First-principles data

Formula & Symmetry & Functional & Remark & Highest-frequency Γ mode without LO–TO splitting [1/cm] \\
\hline
C$_6$H$_8$N$_2$O$_2$Se & P2$_1$/c & rVV10 & without LO-TO splitting & 3510 \\